We ran DD-PBE0 on HSE06 geometries on the C$_\text{N}$-Be$_\text{B}$ complex in h-BN (at the measured lattice, charge 0, spin 1, about C2v symmetry, nucleus: B with 3 N at 1.41 to 1.47 Å, 3.05 Å from the atom with the most spin, mean of 2 alike) (remark: the ground state is unsure) and found that its isotropic ¹¹B hyperfine coupling a is -1.67 MHz, its axial ¹¹B hyperfine coupling b (A∥ = a + 2b) is 0.55 MHz, its quadrupole coupling eQVzz/h of ¹¹B is 3.78 MHz and its net spin on the atom (in its Voronoi cell) is 0.004 electrons.